Q: What does DFT (PBEsol) give for the (010) surface plane of Sb2SSeTe (P21/m) (6.1 Å film) (remark: doubtful: the cell's symmetry or starting geometry may have kept it from a lower structure)?
A: The work function Φ is 4.63 eV.

Task: estimate the DFT (PBEsol) result for a (010) film of Ti2GaSi (about 10 Å thick (on the ordered crystal's own axes), with Cd for the outermost Ga).
Answer: work function Φ 4.29 eV

Task: estimate the DFT-LDA result for a freestanding sheet of SnSeTe (P3m1) (2 layers) (remark: doubtful).
Answer: work function Φ 5.22 eV

Task: estimate the DFT (PBE) result for the (11-20) surface plane of 1T-palladium ditelluride (8.1 Å film).
Answer: work function Φ 4.16 eV

Task: estimate the DFT (r2SCAN) result for the (001) surface plane of monoclinic copper(II) fluoride (11.7 Å film).
Answer: work function Φ 7.53 eV

Q: What does DFT (PBEsol) give for the (10-10) surface plane of NiAs-type titanium monosulfide (8.5 Å film)?
A: The work function Φ is 3.91 eV.

Task: estimate the DFT (r2SCAN) result for the (11-20) surface of HfWN2 (P-6m2) (8.8 Å film).
Answer: work function Φ 4.33 eV

Task: estimate the DFT-LDA result for the (0001) surface of D019 Fe3Ge (P63/mmc) (8.3 Å film).
Answer: work function Φ 5.03 eV